{"formula": "GaAlS3", "sg": "C2/m", "case": "(010) surface, 7.2 Å film", "xc": "HSE06@PBE", "ionization potential [eV]": 6.0}
{"formula": "Si", "sg": "C2/m", "case": "(100) surface, 10.4 Å film, hydrogen-capped", "xc": "HSE06@PBE", "ionization potential [eV]": 5.2}
{"formula": "(010)-oriented TiGeO4 surface", "sg": "Cmmm", "case": "16.3 Å thin film", "xc": "DFT-r2SCAN", "ionization potential [eV]": 8.0}
{"formula": "Hf4S4TeSe3", "case": "freestanding sheet", "xc": "DFT-r2SCAN", "ionization potential [eV]": 5.8}
{"formula": "(11-20)-oriented CdZnSSe surface", "sg": "R3m", "case": "10.0 Å thin film", "xc": "DFT-r2SCAN", "ionization potential [eV]": 6.0}
{"formula": "(100)-oriented SrLaGaO4 surface", "sg": "I4mm", "case": "5.8 Å thin film", "xc": "DFT-PBE", "ionization potential [eV]": 4.1}
{"formula": "(10-10)-oriented hexagonal ZnS surface", "case": "16.7 Å thin film", "xc": "DFT-PBEsol", "ionization potential [eV]": 6.0, "expt.": "ZnS (phase not stated): ionisation energy = 7.5 eV"}
{"formula": "(110)-oriented anatase TiO2 surface", "case": "6.7 Å thin film", "xc": "DFT-PBE", "ionization potential [eV]": 6.5, "expt.": "TiO2 (anatase, I41/amd): ionisation energy = 7.3 eV (valence band maximum relative to vacuum)"}